Simulation summary

| formula | symmetry | functional | density of states N(E) averaged over approximately E_F ± 0.4 eV [states/eV per atom] |
|---|---|---|---|
| Ga₁₁PdCa | P1̄, no. 2 | v2-sregTM | 0.356 |
| IrTiSr | P4/nmm, no. 129 | HSE06 | 0.713 |